First-principles data

- InGaZnO4 (amorphous), Ga atom (bonded to 4 O at 1.82 to 1.91 Å), defect-free, melt-quenched sample 7: r²SCAN (remark: such values missed their lab check; a learned potential made the glass; the sign means little, as η is near 1) ⁷¹Ga quadrupole coupling C_Q (eQV_zz/h) -15.8 MHz, η_Q 0.94